tetragonal Co5 Mn1 P1 (P4/mmm) by DFT (LDA) -> magnetic moment 0.25 μB/atom
tetragonal Cu2 Ge4 Ti1 V1 (P4mm) by DFT (LDA) -> calculated band gap 0.00 eV
TiSn2O6 (P-31m) by DFT (LDA) -> formation energy -2.40 eV/atom
Ca2ZnSi (Amm2) by optB88-vdW -> density of states within about 0.2 eV of the Fermi level 0.550 states/eV per atom, mean Fermi velocity 3.214 10⁵ m/s